Within r2SCAN + SOC, monoclinic VPtGe (P2$_1$/m) is found to have a MAE density of 0.21 MJ/m³ and an E$_{MCA}$ of 0.059 meV per magnetic atom.

YHf2Pt2 (I4/mmm) was studied in DFT-r2SCAN, where its electric field gradient V$_{zz}$ at Hf equals 12.4 ×10²¹ V/m², its magnitude of the Hf quadrupole coupling constant equals 1009 MHz and its Hf NQR frequency ν$_{NQR}$ (highest line) equals 216 MHz.

Within r2SCAN with HSE06 band edges, Al$_\text{Ti}$ in tetragonal SrTiO$_3$ (P4mm) (defect formation energy minimized over growth conditions) (remark: By its imaginary polar vibration the perfect crystal would distort at 0 K, and these numbers are for the undistorted form) is found to have a midgap formation energy of -0.12 eV.

TaMnB3 (Cmcm) was studied in r2SCAN + SOC, where its MAE density equals 1.21 MJ/m³ and its E$_{MCA}$ equals 0.34 meV per magnetic atom.

Within DFT-r2SCAN, CrIr3 (Pm-3m) is found to have an electric field gradient V$_{zz}$ at Ir of -4.28 ×10²¹ V/m², a quadrupole asymmetry parameter for iridium of 0.00, a magnitude of the Ir quadrupole coupling constant of 84.5 MHz and an Ir NQR frequency ν$_{NQR}$ (highest line) of 42.2 MHz.

P-type conduction in SC16 GaAs was studied in HSE06 + SOC, where its maximum power factor per unit relaxation time (PF/τ) for Seebeck magnitudes ≥ 100 μV/K at 300 K equals 3.3 ×10¹⁰ W/(m K² s), its maximum power factor per unit relaxation time (PF/τ) for Seebeck magnitudes ≥ 100 μV/K at 600 K equals 13 ×10¹⁰ W/(m K² s) and its maximum power factor per unit relaxation time (PF/τ) for Seebeck magnitudes ≥ 100 μV/K at 900 K equals 29 ×10¹⁰ W/(m K² s).

Cd5OS4 (I-4m2) was studied in GW (G₀W₀@r2SCAN), where its computed E$_g$ equals 2.01 eV.

Within DFT-r2SCAN, tetragonal FePtAl$_2$ (P4/mmm) is found to have a magnetic Curie temperature of 423 K, a spin-wave exchange stiffness D of 328 meV Å² and an exchange stiffness constant of 4.9 pJ/m.

Tl2Pm2US6 (C2/m) was studied in r2SCAN+rVV10, where its magnitude of the U spin magnetic moment with spin-orbit coupling, excluding 4f moments equals 1.77 μ_B.

Recoil-free γ-ray resonance absorption by gold-197 in tetragonal Ca$_2$Cu$_3$AuSn$_4$ (P$\bar{4}$m2) was studied in DFT-r2SCAN, where its quadrupole splitting ΔE$_Q$ of Au equals -0.33 mm/s, its electric field gradient V$_{zz}$ at Au equals -3.13 ×10²¹ V/m² and its quadrupole asymmetry parameter for gold equals 0.00.

Within DFT-r2SCAN, tetragonal Ba$_4$HgIn (P4/mmm) is found to have an electric field gradient V$_{zz}$ at Hg of 1.50 ×10²¹ V/m², a quadrupole asymmetry parameter for mercury of 0.00, a magnitude of the Hg quadrupole coupling constant of 14.0 MHz and a Hg NQR frequency ν$_{NQR}$ (highest line) of 7.02 MHz.

amorphous As12Te88 was studied in r2SCAN+rVV10, where its energy of formation equals 0.114 eV atom⁻¹.

orthorhombic CuAu$_2$Zn$_6$ (Immm) was studied in DFT-r2SCAN, where its electric field gradient V$_{zz}$ at Au equals 16.9 ×10²¹ V/m² and its quadrupole asymmetry parameter for gold equals 0.47.

V on Na's site in Na2BeB2O5 (C2/c) (in the growth that favours it most) was studied in r2SCAN with HSE06 band edges, where its midgap formation energy equals 0.96 eV.

Within r2SCAN + SOC, Mn3VSe8 (R-3m) is found to have an orbital contribution to the Mn magnetic moment with spins oriented along the c axis of 0.029 μ_B and an orbital moment μ$_L$ of Mn for spins parallel to the a axis of 0.027 μ_B.

Within DFT-r2SCAN, cubic V$_3$Si is found to have a C* (CIELAB color) of 1.